Simulation summary

Within GAM, a neutral Pd-on-Sb antisite (site 2 of 2) in Pd12InSb3 (space group P4/mmm) (32-atom cell) is found to have a density of states within about 0.4 eV of the Fermi level of 0.488 states/eV per atom.

Within vdW-DF, Pd₃Ni₃GeSi₂ (space group P31m) is found to have a density of states within about 0.4 eV of the Fermi level of 0.278 states/eV per atom.

Within SOGGA, vanadium on the Ti site (site 2 of 2) in TiTaC₂ (space group P2/m) (1 in 6) is found to have a density of states within about 0.4 eV of the Fermi level of 0.335 states/eV per atom.

Pd₄Mn₅PtNi₄ (space group Amm2) was studied in DFT (PBEsol) (remark: not the ground state), where its density of states within about 0.4 eV of the Fermi level equals 1.140 states/eV per atom, its spin polarisation near the Fermi level equals -27.92 %, its largest spin moment on one atom equals 3.816 μB and its energy of mixing from Pd2Pt3Ni2 and Pd2Mn3Ni2 in the I4mm structure equals -31.62 meV/atom.

Within vdW-DF3-opt2, Pd7Au2 (space group P-31m) is found to have a density of states within about 0.4 eV of the Fermi level of 1.448 states/eV per atom.

Within HSE06 hybrid DFT, Ta on the W site in α-WP₂ (1 in 12) is found to have a density of states within about 0.4 eV of the Fermi level of 0.236 states/eV per atom.

A neutral Pd antisite on the Sn site in Pd₂AgSn (space group P4/mmm) (32-atom cell) was studied in HSE06 hybrid DFT, where its density of states within about 0.4 eV of the Fermi level equals 0.304 states/eV per atom.

Sn on the Al site in Mg₆ZnAl (space group P-6m2) (1 in 6) was studied in r2SCAN meta-GGA, where its density of states within about 0.4 eV of the Fermi level equals 0.354 states/eV per atom.

Within r2SCAN meta-GGA, Sc₂PdGa₃ (space group P6₃/mmc) is found to have a density of states within about 0.4 eV of the Fermi level of 0.718 states/eV per atom.

Co₉PdB₄P₂ (space group P1) (close pair) was studied in SOGGA, where its density of states within about 0.4 eV of the Fermi level equals 0.981 states/eV per atom, its spin polarisation near the Fermi level equals -18.17 %, its net spin moment of the cell equals 5.663 μB and its largest spin moment on one atom equals 0.644 μB.

Within DFT-LDA, a neutral native Ga interstitial in Zr₄AuGa (space group P4/mcc) (24-atom cell) is found to have a density of states within about 0.4 eV of the Fermi level of 1.046 states/eV per atom.

Within DFT (PBEsol), a neutral vacancy on the La sublattice in LaPt₃Al₂ (space group Cmcm) (24-atom cell) is found to have a density of states within about 0.4 eV of the Fermi level of 0.395 states/eV per atom.

Within HSE06 hybrid DFT, a neutral vacancy on the Hf sublattice (site 1 of 2) in ordered Hf₁.₅Zr₀.₅NbN₃ (space group P-6m2) (48-atom cell) is found to have a density of states within about 0.4 eV of the Fermi level of 0.215 states/eV per atom.

Within r2SCAN meta-GGA, ScHfTi₂Sb₂ (space group I4mm) is found to have a density of states within about 0.4 eV of the Fermi level of 0.783 states/eV per atom.

Ge on the Ni site in NiB (space group Cmcm) (1 in 12) was studied in HSE06 hybrid DFT, where its density of states within about 0.4 eV of the Fermi level equals 0.275 states/eV per atom.

Au₂Cu₃ (space group P4/m) was studied in HSE06 hybrid DFT, where its density of states within about 0.4 eV of the Fermi level equals 0.212 states/eV per atom.

A neutral vacancy on the Pt sublattice in MoPtNi₂ (space group I4/mmm) (32-atom cell) was studied in r2SCAN meta-GGA, where its density of states within about 0.4 eV of the Fermi level equals 0.846 states/eV per atom.

Within HSE06 hybrid DFT, a neutral In vacancy in Nb2In (space group I4/mmm) (27-atom cell) is found to have a density of states within about 0.4 eV of the Fermi level of 0.597 states/eV per atom.

Within DFT (PBEsol), La on the Ta site (6-fold site) in Ta₄AlC₃ MAX phase (4.17% La) is found to have a density of states within about 0.4 eV of the Fermi level of 0.260 states/eV per atom.

Within HSE06 hybrid DFT, Y₆FeIn₂ (space group P-62m) is found to have a density of states within about 0.4 eV of the Fermi level of 0.641 states/eV per atom, a spin polarisation near the Fermi level of 17.01 % and a largest spin moment on one atom of 2.946 μB.

Ir substituting for Zr (8-fold site) in Mn5Si3-type Zr5Si3 (space group P63/mcm) (1 in 20) was studied in MS-B86bl, where its density of states within about 0.4 eV of the Fermi level equals 0.575 states/eV per atom.

Within HSE03, P on the Se site in In₃Se₄ (space group P-43m) (1 in 16) is found to have a density of states within about 0.4 eV of the Fermi level of 0.256 states/eV per atom.

Fe on the Cu site in orthorhombic SrCuO₂ (1 in 8) was studied in DFT (PBEsol), where its density of states within about 0.4 eV of the Fermi level equals 0.196 states/eV per atom, its spin polarisation near the Fermi level equals -3.84 %, its net spin moment of the cell equals 2.809 μB and its largest spin moment on one atom equals 2.416 μB.

N on the S site (site 2 of 3) in NbW₂S₃Te₃ (space group Cm) (1 in 9) was studied in HISS, where its density of states within about 0.4 eV of the Fermi level equals 0.266 states/eV per atom.